{"formula": "Zn2Pt6N", "sg": "Fm-3m, no. 225", "case": "lattice fixed to that of Ni6Zn2N", "xc": "PBEsol", "density of states within about 0.2 eV of the Fermi energy [states/eV per atom]": 0.472}
{"formula": "SbGa3N2As2", "sg": "P3m1, no. 156", "xc": "PBEsol", "density of states within about 0.2 eV of the Fermi energy [states/eV per atom]": 0.222}
{"formula": "Mo2LaSi2C", "sg": "P4/mmm, no. 123", "case": "uniaxial strain ε = +2.4% along [110]", "xc": "PBEsol", "density of states within about 0.2 eV of the Fermi energy [states/eV per atom]": 0.463, "strain energy per atom [meV atom⁻¹]": 7.129, "axial stress under uniaxial loading (tensile positive) [GPa]": 5.819}
{"formula": "Mg2Ti3Ag", "sg": "P4/mmm", "xc": "vdW-DF2", "density of states within about 0.2 eV of the Fermi energy [states/eV per atom]": 1.138, "spin polarization around the Fermi energy [%]": -6.64, "maximum atom-resolved spin moment [μ_B]": 0.811}
{"formula": "Ag8CuNi", "sg": "Cmmm", "case": "+3% biaxial strain in the (001) plane", "xc": "MS0", "remark": "doubtful", "density of states within about 0.2 eV of the Fermi energy [states/eV per atom]": 0.294}
{"formula": "hafnium digermanide", "sg": "Cmcm, no. 63", "case": "+1.5% biaxial strain parallel to (001)", "xc": "HISS", "density of states within about 0.2 eV of the Fermi energy [states/eV per atom]": 0.237, "strain energy per atom [meV atom⁻¹]": 5.703, "average in-plane stress (tensile positive) [GPa]": 3.481}
{"formula": "Cu3Au-type Ni3Pt", "case": "+2% biaxial strain in (110), no Poisson relaxation", "xc": "HSE06", "remark": "doubtful: the cells may be in different spin or electronic states, so their differences needn't come from the stated change", "density of states within about 0.2 eV of the Fermi energy [states/eV per atom]": 0.358, "spin polarization around the Fermi energy [%]": -62.67, "maximum atom-resolved spin moment [μ_B]": 1.228, "strain energy per atom [meV atom⁻¹]": -50.27, "average in-plane stress (tensile positive) [GPa]": 7.823}
{"formula": "dititanium carbide", "sg": "P-31m, no. 162", "case": "lattice fixed to that of W2C", "xc": "LDA (VWN)", "density of states within about 0.2 eV of the Fermi energy [states/eV per atom]": 1.081}
{"formula": "BaCuP", "sg": "P63/mmc", "xc": "r2SCAN", "density of states within about 0.2 eV of the Fermi energy [states/eV per atom]": 0.116}
{"formula": "TaGe2", "sg": "P4/nmm", "xc": "mBEEF", "density of states within about 0.2 eV of the Fermi energy [states/eV per atom]": 0.373}
{"formula": "Zr2Hf2O", "sg": "P-3m1, no. 164", "xc": "r2SCAN", "density of states within about 0.2 eV of the Fermi energy [states/eV per atom]": 0.684, "isotropically averaged Drude plasma energy [eV]": 3.022, "Drude plasma frequency for light polarized in the basal plane [eV]": 3.308, "orientationally averaged ρλ figure of merit [10⁻¹⁶ Ω m²]": 19.91, "ρ_0λ within the basal plane [10⁻¹⁶ Ω m²]": 16.90}
{"formula": "MgCu4Sn", "sg": "F-43m", "xc": "PBEsol", "density of states within about 0.2 eV of the Fermi energy [states/eV per atom]": 0.151}
{"formula": "Pt2MnSc", "sg": "I4/mmm, no. 139", "case": "lattice fixed to that of TiMnPt2", "xc": "HSE06", "density of states within about 0.2 eV of the Fermi energy [states/eV per atom]": 0.250, "spin polarization around the Fermi energy [%]": -13.35, "maximum atom-resolved spin moment [μ_B]": 4.341}
{"formula": "GaTa2C MAX phase", "xc": "LDA", "density of states within about 0.2 eV of the Fermi energy [states/eV per atom]": 0.390}
{"formula": "Al3AgZr4", "sg": "Pmmm, no. 47", "xc": "HSE06", "density of states within about 0.2 eV of the Fermi energy [states/eV per atom]": 0.665}
{"formula": "Zn2CuPd", "sg": "Fm-3m, no. 225", "case": "lattice fixed to that of PdCuAl2", "xc": "rSCAN", "density of states within about 0.2 eV of the Fermi energy [states/eV per atom]": 0.297, "Fermi-surface average of v_F [10⁵ m/s]": 11.72}